Computed values

| Compound | Space group | System | Functional | Remark | Result |
|---|---|---|---|---|---|
| Co20Al3B6 | Fm-3m | Br substituting for B, 1 in 6 | HSE06 hybrid DFT | doubtful | total magnetization of the cell 27.3 μB |
| tetragonal MgZr₂Sn | #139 | - | MACE-MPA-0 (machine-learned potential) | without LO-TO splitting | maximum zone-center phonon frequency (no LO-TO splitting) 263 cm⁻¹ |
| cubic Ti₆In₂O(111) surface | #225 | t_film = 14.3 Å | HISS | doubtful | electron work function 4.49 eV |
| monoclinic SbS₂ | #12 | - | GW (G0W0 from r²SCAN) | - | calculated largest E_g near the Fermi energy 1.620 eV; calculated highest occupied to lowest unoccupied eigenvalue gap 1.620 eV |